Simulation summary

Within ωB97M-V/SMD//B3LYP-D4 with no outer waters, [Ba(HPO4)(H2O)7](aq) (distorted dodecahedral, singlet, ligand bound by 1 phosphoryl O, protonated at phosphoryl O; ligand, in any protonation state: phosphate) is found to have a partial charge on Ba from IAO population analysis of 1.83 e, an IAO charge on the HPO4 ligand of -1.75 e, an IAO group charge averaged over the water ligands of -0.01 e and an IAO charge on the most positive H of 0.423 e.